Cl3Si in R-3, rhombohedral by r2SCAN+D3(BJ) → strong-absorption edge at α = 10 × 10⁴ cm⁻¹ 5.721 eV, reflectivity R(λ = 589 nm) 7.595 %, n at 589 nm 1.761, optical extinction coefficient at a wavelength of 589 nm 0.000, n at 193 nm 1.866, optical extinction coefficient at a wavelength of 193 nm 0.441
LiNaTa2S6 (lithium sodium tantalum sulfide) in Amm2, orthorhombic by DFT-PBEsol → orientationally averaged effective hole mass (harmonic average) 0.972 mₑ
NiAg3 in P4/nmm by PET-OMat-S (machine-learned potential) (remark: without LO-TO splitting) → highest Γ-point phonon frequency 236 1/cm
FOTb in Cmme, orthorhombic by N12 → largest on-site spin moment 5.770 μ_B
manganese tetraboride in Immm, orthorhombic, applied [001]–[100] shear of +3% by DFT-r2SCAN → average distance from each atom to its closest neighbor 1.773 Å, shortest B nearest-neighbour distance 1.704 Å, longest B bond length in the first coordination shell 2.207 Å
In2Ga3As4Sb in I-4m2, +2% uniaxial strain along [100] by DFT-PBEsol → atomic volume 26 Å³/atom
NiW8 in I4/mmm by DFT (LDA) (remark: doubtful: it includes the strain energy of another functional's geometry) → formation energy from the elements 0.2 eV/atom
MgMo5S8 (magnesium molybdenum sulfide) in F-43m, cubic by DFT-HSE06 (remark: doubtful) → electron effective mass m* 0.94 mₑ
AsHf2Mg2Sb in Cmcm, orthorhombic, +1% biaxial strain parallel to (001) by DFT-r2SCAN → electronic density of states near the Fermi level (within about 0.4 eV) 0.402 states/eV per atom, ΔE vs. the undeformed cell 2.680 meV atom⁻¹, average in-plane normal stress (+ tensile, − compressive) 1.935 GPa
Hf3MnPd12 intermetallic in P4/mmm, tetragonal, applied [001]–[110] shear of +4.5% by HISS → electronic density of states near the Fermi level (within about 0.4 eV) 0.169 states/eV per atom, spin polarisation near the Fermi level 0.52 %
Al2AsBiH2Rb2 in Pm, monoclinic, uniaxially strained by -2.4% along [010] by PET-MAD-S 1.6+D3(BJ) (machine-learned potential) → atomic volume 25 Å³/atom
IrNi4CuAl4 intermetallic in Cm, monoclinic by DFT-PBEsol → electronic density of states near the Fermi level (within about 0.2 eV) 0.423 states/eV per atom